Calculated properties

Compound	Theory	Remark	Forward activation barrier from the adsorbed reactant [eV]
dissociation step cyclo[C(CH2CH3)(SiCl2)CHCHCHCH]_ads → CpEt_ads + SiCl2_ads on the CoSi2(110) slab with Co and Si in its terminating layer	rev-vdW-DF2	this method missed its lab check	0.72